Task: estimate the rev-vdW-DF2 result for orthorhombic BInN<sub>2</sub> (space group Cmm2).
Answer: V/N 14 A^3/atom